crystal & space group & system & theory & result \\
\hline
VRh2Sn & I4/mmm & +1% biaxial strain in the (001) plane & r2SCAN & N(E) within ~0.2 eV of E_F 0.679 states/eV per atom; mean Fermi speed 3.134 10⁵ m/s; spin polarisation in the vicinity of the Fermi level 60.15 %; maximum local spin moment 1.767 μB; E_strained − E_unstrained 2.046 meV/atom; average of the two in-plane principal stresses (tension taken as positive) 2.124 GPa \\
CdPbSn & Fmmm & - & PBE & N(E) within ~0.2 eV of E_F 0.444 states/eV per atom \\
Cu2AlN2I & I-4m2 & - & PBE & N(E) within ~0.2 eV of E_F 0.248 states/eV per atom \\
TiZr2TaSi4 & Pmm2 & +2.4% uniaxial strain along [010] & PBE & N(E) within ~0.2 eV of E_F 0.531 states/eV per atom; E_strained − E_unstrained 3.752 meV/atom; axial stress under uniaxial loading (tensile positive) 3.100 GPa \\